Simulation summary

With r2SCAN + spin-orbit coupling, we obtain for HfAs2 (Pnma) (remark: The undoped crystal's own electrons and holes change the coefficient by 10 μV/K or more up to 10²⁰ per cm³ at 300 K, up to 10²⁰ at 600 K and up to 10²¹ at 900 K, and the second set's often at heavier doping and lower temperature too. Those values, of which some even have their sign reversed, hang on the overlap, and on giving electrons and holes the same relaxation time. r2SCAN can close a real gap) a Seebeck coefficient Sc of the undoped material at 300 K of -5 uV/K, a Seebeck coefficient Sc of the undoped material at 600 K of 0 uV/K and a Seebeck coefficient Sc of the undoped material at 900 K of 2 uV/K.
With HSE06 + spin-orbit coupling, we obtain for chalcopyrite GeSb2Zn a thermoelectric power of the undoped crystal at 300 K of -236 uV/K, a thermoelectric power of the undoped crystal at 600 K of -160 uV/K and a thermoelectric power of the undoped crystal at 900 K of -130 uV/K.
With r2SCAN + spin-orbit coupling, we obtain for orthorhombic barium silver tin selenide (BaAg2SnSe4) (I222, orthorhombic) (remark: The undoped crystal's own electrons and holes change the coefficient by 10 μV/K or more up to 10¹⁸ per cm³ at 600 K and up to 10¹⁹ at 900 K, and the second set's often at heavier doping and lower temperature too. Those values hang on the gap, and on giving electrons and holes the same relaxation time. r2SCAN usually makes a gap too narrow. HSE06 gives these bands a gap of 0.88 eV) a thermoelectric power of the undoped crystal at 300 K of -111 uV/K, a thermoelectric power of the undoped crystal at 600 K of -47 uV/K and a thermoelectric power of the undoped crystal at 900 K of 8 uV/K.
With r2SCAN + spin-orbit coupling, we obtain for anti-CdCl2-type cesium oxide a Seebeck tensor component Saa at 900 K without doping of -772 uV/K and a Seebeck coefficient Sc of the undoped material at 900 K of -842 uV/K.
Calculations on SrYAgTe2Se (Cmcm) with r2SCAN + spin-orbit coupling (remark: The undoped crystal's own electrons and holes change the coefficient by 10 μV/K or more up to 10¹⁸ per cm³ at 900 K, and the second set's often at heavier doping and lower temperature too. Those values hang on the gap, and on giving electrons and holes the same relaxation time. r2SCAN usually makes a gap too narrow. HSE06 gives these bands a gap of 1.37 eV) yield a thermoelectric power of the undoped crystal at 600 K of 23 uV/K and a thermoelectric power of the undoped crystal at 900 K of -9 uV/K.
Calculations on trigonal Bi4Se7Si (P-3m1, trigonal) with r2SCAN + spin-orbit coupling (remark: The undoped crystal's own electrons and holes change the coefficient by 10 μV/K or more up to 10¹⁹ per cm³ at 300 K, up to 10²⁰ at 600 K and up to 10²¹ at 900 K, and the second set's often at heavier doping and lower temperature too. Those values, of which some even have their sign reversed, hang on the gap, and on giving electrons and holes the same relaxation time. r2SCAN usually makes a gap too narrow. HSE06 gives these bands a gap of 0.22 eV) yield a thermoelectric power of the undoped crystal at 300 K of -112 uV/K, a thermoelectric power of the undoped crystal at 600 K of -85 uV/K and a thermoelectric power of the undoped crystal at 900 K of -88 uV/K.
With r2SCAN + spin-orbit coupling, we obtain for Si2Se (Cmcm) (remark: The undoped crystal's own electrons and holes change the coefficient by 10 μV/K or more up to 10¹⁹ per cm³ at 300 K, up to 10²⁰ at 600 K and up to 10²⁰ at 900 K, and the second set's often at heavier doping and lower temperature too. Those values, of which some even have their sign reversed, hang on the gap, and on giving electrons and holes the same relaxation time. r2SCAN usually makes a gap too narrow. HSE06 gives these bands a gap of 0.50 eV) a thermoelectric power of the undoped crystal at 300 K of -23 uV/K, a thermoelectric power of the undoped crystal at 600 K of -20 uV/K and a thermoelectric power of the undoped crystal at 900 K of -21 uV/K.
With HSE06 + spin-orbit coupling, we obtain for monoclinic cobalt diphosphide (P2_1/c, monoclinic) an undoped Seebeck coefficient along the best-conducting direction at 600 K of 130 uV/K, an undoped Seebeck coefficient along the best-conducting direction at 900 K of -3 uV/K, a zero-doping Seebeck coefficient at 600 K in the second most conductive principal direction of 167 uV/K, a zero-doping Seebeck coefficient at 900 K in the second most conductive principal direction of 218 uV/K, an intrinsic Seebeck coefficient along the least conductive principal axis at 600 K of 423 uV/K and an intrinsic Seebeck coefficient along the least conductive principal axis at 900 K of 324 uV/K.